First-principles data

orthorhombic B1 Ba3 N3 (Cmcm), temperature: 900, bands: hse06, doping: 19 by r2SCAN's bands fitted to HSE06's (with spin-orbit coupling) -> signed HSE06+SOC energy gap of the underlying bands (negative = overlap) 1.79 eV
tetragonal I2 Mg4 Te3 (I-4m2) by hybrid DFT (HSE06) -> computed VBM–CBM gap 3.6 eV
Rb2Na2Se (R-3m) by DFT (r2SCAN) -> mass density 2.19 g/cm3, cohesive energy 1.92 eV/atom, total density of states (TDOS) at EF 0.209 per eV per atom
Ba9Mn7O21 (R-3c) by DFT (r2SCAN) -> magnetic moment per atom 0.0 Bohr magnetons per atom
rhombohedral O3 Sc1 Tm1 (R-3) by DFT (r2SCAN) -> volume 13 Å³/atom
monoclinic Ag1 Ga1 S1 Te1 (Cc), temperature: 900, bands: hse06, carriers: electrons, doping: 19 by strained cells' stresses (r2SCAN) -> longitudinal modulus CL as entered in AMSET 80 GPa
triclinic As2 Cs2 O16 Sn1 Ti1 W2 (P1) by DFT (r2SCAN) -> clamped-ion permittivity ε∞ computed with the r2SCAN functional 3.00
hexagonal Ba1 Ga2 O10 Sc2 Sr3 (P-62c) by DFT (r2SCAN) -> volume 16 Å³/atom
hexagonal S2 Zr3 (P6_3/mmc) by DFT (r2SCAN) -> volume 19 Å³/atom
orthorhombic B4 Be5 W2 (Fmmm) by DFT-PBEsol -> magnetic moment per atom 0.0 Bohr magnetons per atom
rhombohedral Ge3 Te4 (R-3m) by r2SCAN+rVV10 -> E_form 0.0 eV/atom
cubic MgCo2O4 (magnesium cobaltite) (Fd-3m), temperature: 300 by r2SCAN+U -> r2SCAN+U Boltzmann-transport lattice thermal conductivity κl along the highest-κ direction at 300 K 68.57 W/mK, average lattice thermal conductivity of the isotopically pure crystal at 300 K (BTE, r2SCAN+U) 69.45 W/mK, four-phonon contribution to the total scattering rate of heat-carrying phonons at 300 K (BTE, r2SCAN+U) 2.0 %, phonon mean free path at 50% cumulative lattice thermal conductivity at 300 K (BTE, r2SCAN+U) 214.7 nm, r2SCAN+U phonon thermal conductivity in the a direction at 300 K from Boltzmann transport theory 68.57 W/mK, b-axis lattice thermal conductivity κl at T = 300 K from Boltzmann transport theory at the r²SCAN+U level 68.57 W/mK
ThV(BO3)2 (R-3), temperature: 300, grain: 50 by Boltzmann equation in the hybrid HSE06 (remark: without scattering by spins) -> direction-averaged lattice thermal conductivity κ_lat at 300 K from the HSE06 phonon BTE 3.97 W/mK, κL along the lowest-κ direction at 300 K (HSE06, BTE) 3.85 W/mK, ratio of maximum to minimum directional lattice thermal conductivity at 300 K from the Boltzmann transport equation with HSE06 1.05, isotropically averaged κph for 50 nm grains at 300 K at the HSE06 level 2.4 W/mK
monoclinic O23 Pb8 Ti8 (Pm), (001) facet by r2SCAN+U (remark: may be polar) -> specific surface energy 0.9 J/m2
HfTiN2 (P63/mmc) by DFT-PBEsol -> volume 10 Å³/atom
trigonal As1 Mo2 Te4 (P-3m1), (0001) facet by r2SCAN+rVV10 -> E_vac − E_VBM 4.7 eV
tetragonal Co1 Mg15 O16 (P4/mmm) by r2SCAN+U -> maximum local moment m_max 2.57 μ_B, magnetization 0.00 T, energy advantage of parallel spin alignment over the best alternative arrangement -68 meV per magnetic atom
hexagonal Al1 As2 Ga1 Si2 (P6_3mc), (11-20) facet by r2SCAN+rVV10 -> specific surface energy 1.1 J/m2
α-titanium nitride bromide, temperature: 300, bands: hse06, carriers: electrons, doping: 19 by phonons at Γ and the response to a field (r2SCAN+rVV10) -> static dielectric constant εs (AMSET input) 37.0, effective phonon energy for polar optical scattering 66 meV
NF3 (P-3) by rev-vdW-DF2 -> volume 15 Å³/atom
hexagonal B2 C4 W5 (P6_3/mmc) by DFT (r2SCAN) -> modulus of rigidity (G) 291 GPa, Young's modulus 696 GPa
InAs (Pbam), temperature: 300, grain: 50 by Boltzmann equation in r2SCAN+rVV10 -> κl,avg (300 K, phonon BTE, r2SCAN) 9.61 W/mK, smallest eigenvalue of the κL tensor at 300 K (r2SCAN-BTE) 7.26 W/mK, max/min LTC anisotropy at 300 K (DFT-r2SCAN + BTE) 1.70, average phonon broadening relative to mode frequency at 300 K from the BTE with the r2SCAN functional 1.07 %, off-diagonal share of the lattice thermal conductivity at 300 K from r2SCAN Boltzmann transport 2.53 %, r²SCAN+rVV10 κl,avg at T = 300 K and grain size d = 50 nm 3.3 W/mK [expt.: InAs (zincblende, F-43m): thermal conductivity 27 W/(m K) (298 K)]
AgCrS2 (R3m) by DFT (r2SCAN) -> bulk modulus 84 GPa
orthorhombic Mn1 O4 Ta1 (Cmmm) by DFT (r2SCAN) -> mass density 7.33 g/cm3, E_compound − E_competing phases 6 meV/atom, cohesive energy 6.40 eV/atom